Computed values

Formula & System & Theory & r(Al–F) for the bond made in the reaction [angstrom] & MBO(Al–F) for the bond formed during the reaction \\
\hline
association complex formed by TiH$_{2}$F$_{2}$ and AlH$_{3}$ in the gas phase before they exchange ligands to yield TiH$_{3}$F and AlH$_{2}$F & spin multiplicity 1 & ωB97X-D3(BJ) & 3.82 & 0.00 \\